First-principles data

## CuAu-ordered InGaP2 [P-4m2]
GGA-PBE results
enthalpy of formation: -0.32 eV atom⁻¹

## Ti3W3Al2 [R32]
GGA-PBEsol results
enthalpy of formation: -0.16 eV atom⁻¹